Compound, Symmetry, Method, Result
C8H8N6NiS2, "P21/c, No. 14", r2SCAN+rVV10 shifted to the HSE06 gap, refractive index at 589 nm (at 17° from c) 1.71; refractive index at 589 nm (at 35° from a) 1.79; refractive index at 589 nm (along b) 2.08
Mg5Ga4Al4, "I4/m, No. 87", r2SCAN, nearest neighbours (Ga–Al) 2.62 Å; nearest neighbours (Mg–Ga) 2.79 Å
AgCu3Co4O12, "Im-3, No. 204", r2SCAN+U, quadrupole coupling size (O) 6.77 MHz; highest NQR line (O) 2.02 MHz
TaPd14Cu, "P4/mmm, No. 123", r2SCAN, plasma frequency 4.11 eV; rms Fermi velocity 3.50 ×10⁵ m/s; resistivity times mean free path 12.1 ×10⁻¹⁶ Ω m²; lowest plasma frequency 3.60 eV; highest plasma frequency 4.34 eV; resistivity times mean free path along best axis 11.3 ×10⁻¹⁶ Ω m²